Compound  Space group  Theory  Remark  Excess enthalpy over a mechanical mixture of Immm SrSn₂Te₃ and Immm SrSn₂S₃ [meV atom⁻¹]
Sr2Sn4TeS5  C2  revTPSS  doubtful: it includes the strain energy of another functional's geometry  28.81
S₂Sn₂SrTe  C2, no. 5  HSE06  doubtful: it includes the strain energy of another functional's geometry  41.60